Calculated properties

## orthorhombic Sr3Au3Sn2 [Cmcm, No. 63]
r2SCAN results
bare Drude plasma energy: 3.08 eV
lowest principal unscreened plasma frequency: 2.17 eV
lowest-energy plasmon: 10.75 eV
−ε_1/ε_2 at 633 nm: 0.05
solar absorptance at zero transmittance: 45 %
visible light transmittance of a 10 nm film: 32 %

## monoclinic Na3Tl(PO4)2 [C2/m, No. 12]
r2SCAN results
b-axis hole effective mass: 1.4 m₀
hole effective mass at 10° from [10−1]: 3.3 m₀
hole effective mass at 22° from [101]: 3.9 m₀

## C12H24Ca2N6NiO24 [P-1]
r2SCAN+U+rVV10 results
Ca–O nearest-neighbor distance: 2.33 Å

## monoclinic Au2HfTe3 [C2/m, No. 12]
r2SCAN+rVV10 results
elastic constant C11: 105 GPa
elastic constant C12: 33.9 GPa
elastic constant C13: 26.4 GPa
elastic constant C22: 89.0 GPa
elastic constant C23: 37.4 GPa
elastic constant C33: 77.0 GPa

## Cd(OH)Cl [P63mc]
r2SCAN+rVV10 results
n(Cd 4d) per atom summed over filled states: 10
normalized first moment of the occupied Cd 4d projected density of states about the VBM: -6.11 eV
n(O 2p) per atom summed over filled states: 5.2
normalized first moment of the occupied O 2p projected density of states about the VBM: -2.71 eV
n(H 1s) per atom summed over filled states: 0.3
normalized first moment of the occupied H 1s projected density of states about the VBM: -5.23 eV

## tetragonal K4InBr4Cl [I4/m, No. 87]
r2SCAN+rVV10 results
conduction-band effective mass: 0.73 m₀

## monoclinic Pd8Au2Sn [C2/m, No. 12]
HSE06 results
theoretical band-gap energy: 0.00 eV

## In2SnS4 [Cmcm]
r2SCAN results
principal EFG component V_zz at the In site: -6.88 ×10²¹ V/m²
In-site field-gradient asymmetry parameter: 0.53
In quadrupolar coupling magnitude: 128 MHz
maximum indium nuclear quadrupole resonance (NQR) frequency: 20.9 MHz
principal EFG component V_zz at the Sn site: 14.3 ×10²¹ V/m²
Sn-site field-gradient asymmetry parameter: 0.21